Calculated properties

| Compound | Space group | System | Method | Result |
|---|---|---|---|---|
| Ge4SeSTe2 | Pm | 1 + 1 superlattice | r²SCAN+rVV10 | average distance from Se to its 3 nearest neighbors 2.594 Å; average distance from S to its 3 nearest neighbors 2.466 Å |
| tetragonal NbPd | P4/nmm | - | PBEsol+SOC | density of states within about 0.4 eV of the Fermi energy 0.801 states/eV per atom |
| TaTiCo2Pt2Al2 | Pmm2 | 1 + 1 superlattice | EAM (force field) | Debye temperature (elastic) 292.4 K |
| Te2Se | - | two-dimensional (2D) nanosheet | LDA | formation enthalpy 0.11 eV/atom |